Calculated properties

silicon (100) surface in the 2×1 reconstruction with one fluorine atom bonded to each dimer atom, N atom (in C6H16NSi; bonded to 2 C and Si) of reacted SiH3(NiPr2) (split into C6H16FNSi (with F from the slab, with no bond to the surface) and H (on Si)), 0.85 nm⁻² coverage
functional: PBEsol ΔSCF on r2SCAN+rVV10 geometries
remark: not checked against measurements; other products may be lower
core-level N 1s binding-energy shift (relative to N bonded to 2 C and Si in gaseous SiH3(NiPr2)): 0.10 eV

bare, unpassivated (-111) surface of the monoclinic polymorph of ZrO2, O atom (in C4H9O; bonded to C, and to Zr of the surface; accepting an H bond from O) of reacted tBuOH (split into C4H9O (on Zr) and H (on O)), 0.75 nm⁻² coverage
functional: r2SCAN ΔSCF on r2SCAN+rVV10 geometries
remark: not checked against measurements; other products may be lower
core-level O 1s binding-energy shift (relative to O bonded to H and C in gaseous tBuOH): -2.60 eV
initial-state part of the O 1s shift (relative to O bonded to H and C in gaseous tBuOH): -0.04 eV
final-state (screening) part of the O 1s shift (relative to O bonded to H and C in gaseous tBuOH): -2.56 eV